Computed values

orthorhombic Hf₃GeN (No. 63) | r2SCAN | calculated density: 12.82 g/cc | energy above the lowest-energy combination of other phases: -19 meV atom⁻¹ | cohesive energy (E_coh): 6.77 eV/atom | D(E_F): 0.40 per eV per atom
hexagonal Zr₅Ir₃B (No. 193), non-spin-polarized | r2SCAN | calculated density: 10.87 g/cc | cohesive energy (E_coh): 6.97 eV/atom | D(E_F): 1.007 per eV per atom
tetragonal HoCuP₂ (No. 129) | r2SCAN | calculated density: 7.27 g/cc | energy above the lowest-energy combination of other phases: 26 meV atom⁻¹ | D(E_F): 0.21 per eV per atom
rhombohedral Gd₃O₄Cl (No. 166) | r2SCAN | calculated density: 7.17 g/cc | cohesive energy (E_coh): 6.64 eV/atom
tetragonal CsNaS (No. 129) | r2SCAN+rVV10 | calculated density: 3.54 g/cc | energy above the lowest-energy combination of other phases: -49 meV atom⁻¹ | cohesive energy (E_coh): 2.99 eV/atom
rhombohedral Zr₃Al₃C₅ (No. 160) | r2SCAN | calculated density: 5.11 g/cc | energy above the lowest-energy combination of other phases: 29 meV atom⁻¹ | cohesive energy (E_coh): 6.65 eV/atom | D(E_F): 0.09 per eV per atom [expt.: Zr3Al3C5 (P63/mmc): density 5.02 g/cm³ (ceramic)]
orthorhombic CaBeF₄ (calcium tetrafluoroberyllate) (No. 63) | r2SCAN | calculated density: 2.91 g/cc | energy above the lowest-energy combination of other phases: 14 meV atom⁻¹ | cohesive energy (E_coh): 5.46 eV/atom
KBF4 (F-43m) | r2SCAN | calculated density: 2.26 g/cc | energy above the lowest-energy combination of other phases: 59 meV atom⁻¹ | cohesive energy (E_coh): 4.95 eV/atom [expt.: KBF4 (avogadrite, Pnma): density 2.5 g/cm³]
tetragonal K₂SrCl₄ (No. 122) | r2SCAN | calculated density: 2.66 g/cc | energy above the lowest-energy combination of other phases: 18 meV atom⁻¹ | cohesive energy (E_coh): 3.73 eV/atom
tetragonal Ta₅As₄ (No. 87) | r2SCAN | calculated density: 12.00 g/cc | energy above the lowest-energy combination of other phases: -13 meV atom⁻¹ | cohesive energy (E_coh): 6.29 eV/atom | D(E_F): 0.29 per eV per atom
triclinic Rb₃Mg(PH₂)₂(PO₄) (No. 2) | r2SCAN | calculated density: 2.45 g/cc | energy above the lowest-energy combination of other phases: 14 meV atom⁻¹ | cohesive energy (E_coh): 3.77 eV/atom
α-hafnium metal | r2SCAN | calculated density: 13.26 g/cc | energy above the lowest-energy combination of other phases: 0 meV atom⁻¹ | cohesive energy (E_coh): 6.36 eV/atom | D(E_F): 0.62 per eV per atom [expt.: density 13.36 g/cm³ (298 K, theoretical (fully dense)), cohesive energy 619.2 kJ/mol (enthalpy of atomisation)]
tetragonal BeAl₂S₄ (No. 82) | r2SCAN | calculated density: 2.37 g/cc | energy above the lowest-energy combination of other phases: 8 meV atom⁻¹ | cohesive energy (E_coh): 4.50 eV/atom
D022 HfGa₃ | r2SCAN | calculated density: 9.59 g/cc | energy above the lowest-energy combination of other phases: -37 meV atom⁻¹ | cohesive energy (E_coh): 4.13 eV/atom | D(E_F): 0.24 per eV per atom
hexagonal Na₂Ce₂RhAs₃ (No. 194) | r2SCAN+rVV10 | calculated density: 5.87 g/cc | energy above the lowest-energy combination of other phases: 93 meV atom⁻¹ | cohesive energy (E_coh): 4.28 eV/atom
rhombohedral tetraaluminium tricarbide (No. 166) | r2SCAN+rVV10 | calculated density: 2.99 g/cc | energy above the lowest-energy combination of other phases: -225 meV atom⁻¹ | cohesive energy (E_coh): 5.67 eV/atom [expt.: density 2.99 g/cm³ (specific gravity)]
tetragonal Ca₂BiI (No. 141) | r2SCAN+rVV10 | calculated density: 5.02 g/cc | energy above the lowest-energy combination of other phases: 15 meV atom⁻¹ | cohesive energy (E_coh): 3.47 eV/atom
RaNiSi (P4/nmm) | r2SCAN | calculated density: 6.04 g/cc | energy above the lowest-energy combination of other phases: 21 meV atom⁻¹ | cohesive energy (E_coh): 4.01 eV/atom | D(E_F): 0.52 per eV per atom
tetragonal BaAl₂Si₂ (No. 139) | r2SCAN | calculated density: 3.57 g/cc | energy above the lowest-energy combination of other phases: 12 meV atom⁻¹ | cohesive energy (E_coh): 4.07 eV/atom | D(E_F): 0.19 per eV per atom
Y3PbB (Pm-3m) | r2SCAN | calculated density: 6.28 g/cc | cohesive energy (E_coh): 4.83 eV/atom | D(E_F): 0.246 per eV per atom
Zn4P6ON12 (I-43m) | r2SCAN | calculated density: 4.06 g/cc | energy above the lowest-energy combination of other phases: -15 meV atom⁻¹ | cohesive energy (E_coh): 4.45 eV/atom
Sr3Pd2As2 (Immm) | r2SCAN | calculated density: 5.39 g/cc | energy above the lowest-energy combination of other phases: 213 meV atom⁻¹ | cohesive energy (E_coh): 3.63 eV/atom | D(E_F): 0.34 per eV per atom
Ba2TeCl2 (P-3m1) | r2SCAN+rVV10 | calculated density: 4.29 g/cc | energy above the lowest-energy combination of other phases: 18 meV atom⁻¹ | cohesive energy (E_coh): 4.56 eV/atom
trigonal MgRh₃Te₆ (No. 163) | r2SCAN | calculated density: 7.43 g/cc | energy above the lowest-energy combination of other phases: 33 meV atom⁻¹ | cohesive energy (E_coh): 3.71 eV/atom | D(E_F): 0.22 per eV per atom